First-principles data

HSE06 hybrid DFT gives N on O's site with added F near the interface of amorphous HfO2 on amorphous In2O3 (5.5 Å into the amorphous In2O3 from interface 1) (remark: one site in one model; includes a wider rearrangement of the stack; an unsure charge correction; its depth differs with its charge; not checked against measurements) a binding energy relative to interstitial F 5.8 Å into amorphous In2O3, bound positive, Fermi level at the amorphous In2O3 valence band edge of 0.98 eV and a fluorine binding energy with respect to interstitial F 5.8 Å into amorphous In2O3 (positive = bound), Fermi level in the middle of the amorphous In2O3 band gap of 0.98 eV.